Computed values

Calculations on Se on N's site in β-Si3N4 (P63/m) (2c (on the threefold axis) N site, charge +1, no free-carrier scattering, 1e20 defects/cm³, averaged over directions) with PBEsol (partly with r²SCAN force constants) + T-matrix and Boltzmann transport (remark: the same calculation in r2SCAN missed its lab check on dopants that give free carriers; the defect's scattering is probably a little low; this method makes the pure crystal's conductivity far too high) yield a defect-induced thermal resistivity at 300 K of 7.8 m K/kW.